DFT results

Cl6CuK2P (space group Fm-3m) by SevenNet-l3i5 (machine-learned potential) => ΔEf -1.06 eV/atom
MoS4W (space group P2/m) by GGA-PBE (remark: doubtful: it includes the strain energy of another functional's geometry) => ΔEf -0.57 eV/atom